PBE predicts that AlGa₂P₃ in P3m1 (-2.4% strain applied along the [1-100] axis) has an energy relative to the unstrained cell of 4.877 meV/atom and a uniaxial stress, positive in tension of -3.047 GPa.

LDA predicts that ZnCd₃S₄ in P3m1 (under biaxial strain of -2.4% in the (0001) plane) has a strain normal to the (0001) plane of 2.046 %.

PBEsol predicts that In3GaO6 in R32 has a volume of 12.0 Å³ per atom.

PBEsol gives AlTiO₃ in R3c (+2% strain applied along the [1-100] axis) a volume of 9.5 Å³ per atom.